DFT results

Task: estimate the r2SCAN+U result for monoclinic Fe7PtZr8F48 [C2/m, no. 12] (remark: the magnetic order is undecided).
Answer: magnetic moment 0.1 Bohr magnetons per atom